Within GFN1-xTB (tight binding), neutral antisite Si on the Nb sublattice in NbSi4C5 (R3m) (40-atom supercell) is found to have a density of states within about 0.4 eV of the Fermi level of 0.262 states/eV per atom.

Within PBEsol, a Li-for-Zn substitution in Sc4AuZnGa2 (R-3m) (substituted fraction x = 1/4) is found to have a density of states within about 0.4 eV of the Fermi level of 0.720 states/eV per atom.

A Bi-for-vanadium substitution in A15 V3Au (substituted fraction x = 1/24) was studied in r²SCAN+D3(BJ), where its density of states within about 0.4 eV of the Fermi level equals 1.211 states/eV per atom.

Zr15C10N2O3 (Cm) (close dopant pair) was studied in r²SCAN+SOC, where its density of states within about 0.4 eV of the Fermi level equals 0.280 states/eV per atom.

Within optB88-vdW, Nb12MoAl3 (Pmmm) is found to have a density of states within about 0.4 eV of the Fermi level of 1.003 states/eV per atom.

NbPt9Zn2 (P4/mmm) was studied in r2SCAN, where its density of states within about 0.4 eV of the Fermi level equals 0.585 states/eV per atom.

2H-tantalum(IV) sulfide was studied in r²SCAN+D3(BJ), where its density of states within about 0.4 eV of the Fermi level equals 0.616 states/eV per atom.

Within HSE03, a C-for-P substitution in BaV2P2 (I4/mmm) (substituted fraction x = 1/10) is found to have a density of states within about 0.4 eV of the Fermi level of 0.509 states/eV per atom.

Within HSE06, an Au-for-Nb substitution in C15 NbCr2 (substituted fraction x = 1/8) is found to have a density of states within about 0.4 eV of the Fermi level of 0.579 states/eV per atom.

A neutral vacancy on the S sublattice (site 1 of 4) in W3VS4Se4 (P3m1) (36-atom supercell) was studied in r²SCAN+D3(BJ), where its density of states within about 0.4 eV of the Fermi level equals 0.115 states/eV per atom, its spin polarisation near the Fermi level equals -39.12 %, its net spin moment of the cell equals 2.855 μB and its largest spin moment on one atom equals 0.965 μB.

An Al-for-Pd substitution in 1T-palladium ditelluride (substituted fraction x = 1/9) was studied in HSE06, where its density of states within about 0.4 eV of the Fermi level equals 0.347 states/eV per atom.

Within r2SCAN, Pd2NiGe4 (C2/m) is found to have a density of states within about 0.4 eV of the Fermi level of 0.387 states/eV per atom.

A B-for-C substitution in Hf2ZnC (P63/mmc) (substituted fraction x = 1/8) was studied in optPBE-vdW, where its density of states within about 0.4 eV of the Fermi level equals 0.628 states/eV per atom.

Pt4Ni3Pd3Cu2 (I4/mmm) was studied in HSE06, where its density of states within about 0.4 eV of the Fermi level equals 0.467 states/eV per atom, its spin polarisation near the Fermi level equals -23.58 % and its largest spin moment on one atom equals 1.370 μB.

Neutral antisite Zr on the vanadium sublattice in VZrCN (R-3m) (32-atom supercell) was studied in LDA, where its density of states within about 0.4 eV of the Fermi level equals 0.412 states/eV per atom.

Within LDA, Au2Cu2SnBi (I4mm) is found to have a density of states within about 0.4 eV of the Fermi level of 0.349 states/eV per atom.

A Br-for-Te substitution (site 4 of 4) in Sn4AsTe7 (P-3m1) (substituted fraction x = 1/21) was studied in r2SCAN, where its density of states within about 0.4 eV of the Fermi level equals 0.386 states/eV per atom.

Within HSE06, a Pd-for-Ni substitution (site 2 of 3) in Pt5Ni7 (C2/m) (substituted fraction x = 1/21) is found to have a density of states within about 0.4 eV of the Fermi level of 0.283 states/eV per atom, a spin polarisation near the Fermi level of -18.40 %, a net spin moment of the cell of 25.55 μB and a largest spin moment on one atom of 1.244 μB.

Within PBEsol, La2AsTe (R3m) is found to have a density of states within about 0.4 eV of the Fermi level of 0.514 states/eV per atom.

Ta2MoSi2C5 (P3m1) was studied in r²SCAN+SOC, where its density of states within about 0.4 eV of the Fermi level equals 0.404 states/eV per atom.

Within r2SCAN, Ga3BAs4 (P3m1) is found to have a density of states within about 0.4 eV of the Fermi level of 0.023 states/eV per atom.

Within HSE06, Nb substituting for Hf (15-fold site) in Hf3Se (Cmcm) (1 in 18) (remark: doubtful: the cell isn't fully relaxed) is found to have a density of states within about 0.4 eV of the Fermi level of 0.495 states/eV per atom.

A Ca-for-Ba substitution (4-fold site) in ordered Ba2.5Sr0.5Mg2 (P4/mmm) (substituted fraction x = 1/20) was studied in r2SCAN, where its density of states within about 0.4 eV of the Fermi level equals 1.002 states/eV per atom.

Within WC, Ba3Al5 (P63/mmc) is found to have a density of states within about 0.4 eV of the Fermi level of 0.499 states/eV per atom.

Mg14GaSn (P-6m2) was studied in vdW-DF3-opt2, where its density of states within about 0.4 eV of the Fermi level equals 0.419 states/eV per atom.

Within PBEsol, an As-for-Ru substitution in CsCl-type TiRu (substituted fraction x = 1/16) is found to have a density of states within about 0.4 eV of the Fermi level of 0.442 states/eV per atom.

Within PBEsol, a Hf-for-Zr substitution in Zr3Ti3Sn2Si (P-62m) (substituted fraction x = 1/9) is found to have a density of states within about 0.4 eV of the Fermi level of 0.650 states/eV per atom.

Rh5SiGe2 (Pmc21) was studied in optB88-vdW, where its density of states within about 0.4 eV of the Fermi level equals 0.512 states/eV per atom.

Ca3PtPd2Ni6 (C2/m) was studied in PBEsol (remark: doubtful: it relaxed to a cell whose proportions differ from the given one's by over 8%), where its density of states within about 0.4 eV of the Fermi level equals 0.971 states/eV per atom, its spin polarisation near the Fermi level equals -13.55 % and its largest spin moment on one atom equals 0.207 μB.

Within PBEsol, HfIr6Si4 (P-6m2) is found to have a density of states within about 0.4 eV of the Fermi level of 0.379 states/eV per atom.

A neutral vacancy on the Zn sublattice in BaMgPt2Zn (I-4m2) (25-atom supercell) was studied in HSEsol, where its density of states within about 0.4 eV of the Fermi level equals 0.281 states/eV per atom.

Within HSE06, RuPt4Cu2Al (P4/mmm) is found to have a density of states within about 0.4 eV of the Fermi level of 0.526 states/eV per atom.